Computed values

tetragonal ordered Mg0.8Zn0.2Y (P4/mmm, #123), (101) facet, film 10.8 angstroms in thickness by DFT (LDA) -> work function 3.31 eV
trigonal MnHfSb2 (P-3m1, #164), (10-10) facet, film 6.9 angstroms in thickness by DFT-PBEsol -> mean distance to the nearest neighbour 2.723 Å, distance between the film's outermost nuclei 5.972 Å, shortest distance between two atoms 2.673 Å
D022 NbAl3 (I4/mmm, #139), Cu-for-Al substitution (site 2 of 2), 1-in-27 replacement by r2SCAN+rVV10 -> substitution energy 0.81 eV
6H-BaRuO3 by hybrid DFT (HSE06) -> density of states within about 0.4 eV of the Fermi level 0.402 states/eV per atom
Ca3Ir2Ga (R-3c), Li substituting for Ga, 1 in 4 by r2SCAN+SOC (remark: doubtful: it includes the strain energy of another functional's geometry) -> substitution energy 1.90 eV
tetragonal Ti2Al (I4/mmm, #139) by DFT (LDA) -> density of states within about 0.4 eV of the Fermi level 0.922 states/eV per atom
triclinic Pb3CdSn3Te7 (P1, #1), neutral vacancy on the Pb sublattice (site 2 of 3), 28-atom supercell, referenced to the pure elements by optB88-vdW (remark: doubtful: it includes the strain energy of another functional's geometry) -> formation energy 1.34 eV
monoclinic Ti3Ni4Si4 (C2/m, #12), neutral vacancy on the Ti sublattice (13-fold site), 33-atom supercell, referenced to the pure elements by PET-OMat-S (machine-learned potential) -> formation energy 3.16 eV